{"formula": "Nb3WMo", "sg": "C2/m", "xc": "DFT-r2SCAN", "width of hyperbolic range [eV]": 0.00, "mean interband ε2 from 800 to 2500 nm": 43}
{"formula": "TiHfN₂", "sg": "I4₁/amd, tetragonal", "xc": "DFT-r2SCAN", "width of hyperbolic range [eV]": 0.00, "mean interband ε2 from 800 to 2500 nm": 14}
{"formula": "Sn₃IrRh₄Sr₂", "sg": "P4̄m2, tetragonal", "xc": "DFT-r2SCAN", "width of hyperbolic range [eV]": 0.00, "mean interband ε2 from 800 to 2500 nm": 37}
{"formula": "Mg2Pt3Sn2", "sg": "R3m", "xc": "DFT-r2SCAN", "width of hyperbolic range [eV]": 0.00, "mean interband ε2 from 800 to 2500 nm": 35}
{"formula": "Ca2Ir7Al12", "sg": "P-6", "xc": "DFT-r2SCAN", "width of hyperbolic range [eV]": 0.00, "mean interband ε2 from 800 to 2500 nm": 34}
{"formula": "Nb2NiAu", "sg": "P4/mmm", "xc": "DFT-r2SCAN", "width of hyperbolic range [eV]": 0.00, "mean interband ε2 from 800 to 2500 nm": 42}
{"formula": "Sn₂TaTi₃", "sg": "Cmmm, orthorhombic", "xc": "DFT-r2SCAN", "width of hyperbolic range [eV]": 0.00, "mean interband ε2 from 800 to 2500 nm": 35}
{"formula": "ZnAu₂AgSc₄", "sg": "R3̄m, rhombohedral", "xc": "DFT-r2SCAN", "width of hyperbolic range [eV]": 0.00, "mean interband ε2 from 800 to 2500 nm": 19}